First-principles data

HgGeN₂ (P3m1); PET-MAD-S 1.6 (machine-learned potential); enthalpy of formation: 0.6 eV/atom